First-principles data

In1 N3 Sc1 Y1 (space group I4mm); r²SCAN; lattice parameter a 3.333 angstrom; c-axis length 14.06 angstrom; volumetric mass density 6.178 g/cm3; mean nearest-neighbour distance 2.275 angstrom; minimum distance from Sc to its nearest neighbors 2.253 angstrom; longest Sc bond length in the first coordination shell 2.357 angstrom